Simulation summary

[DFT (PBEsol)] BRu6Si2 (P-62m): DOS within ~0.2 eV of EF = 0.761 states/eV per atom
[WC] NbO6PbTi2 (Fm-3m), at 8 GPa (remark: doubtful: a missing or small moment may come from starting with too little spin, or none): net magnetic moment μ = 0.00 μ_B/atom
[HISS] Ni4BiSn2Sb (I4/mmm): atomic volume = 17.9 A^3/atom
[DD-PBE0] CdGeCl4 (C2/m), on the lattice of CdGeBr4: calculated minimum direct band gap = 5.246 eV
[DFT (PBEsol)] Co2CrTe4 (C2/m): DOS within ~0.2 eV of EF = 0.752 states/eV per atom, spin polarization P close to the Fermi level = -2.95 %, maximum atom-resolved spin moment = 2.658 μB
[vdW-DF3-opt2] AuIF6 (Fm-3m): ΔEf = -1.24 eV atom⁻¹
[PET-OMat-S (machine-learned potential)] TiNi (nitinol) (R-3m) (remark: doubtful: it relaxed to a cell whose proportions differ from the given one's by over 8%): ΔEf = -0.12 eV atom⁻¹ [lab value: TiNi (B2, Pm-3m): formation enthalpy -67.7 kJ/mol (298.15 K, calorimetry)]
[SevenNet-0 (machine-learned potential)] O6ScTaZr (P42nm), at 10 GPa: atomic volume = 12.0 A^3/atom
[DFT (PBEsol)] CuNbO3 (P21/c), -1% biaxial strain in the (001) plane: absorption edge at α = 10 μm⁻¹ = 1.557 eV, optical reflectance for 589 nm light = 35.90 %, 589 nm refractive index = 3.277, optical extinction coefficient at a wavelength of 589 nm = 1.468, 193 nm refractive index = 2.005, optical extinction coefficient at a wavelength of 193 nm = 1.490
[DFT (r2SCAN)] CoV (Pm-3m): DOS within ~0.2 eV of EF = 0.518 states/eV per atom, mean magnitude of the group velocity on the Fermi surface = 3.109 10⁵ m/s, spin polarization P close to the Fermi level = 68.74 %, maximum atom-resolved spin moment = 1.546 μB, orbital magnetic moment of the most magnetic element = 0.041 μB
[AK13] InN3W (Pmc21), +1% biaxial strain in the (001) plane: calculated minimum direct band gap = 1.504 eV
[DFT (r2SCAN)] TiCoNiAl (P4222): atomic volume = 12.4 A^3/atom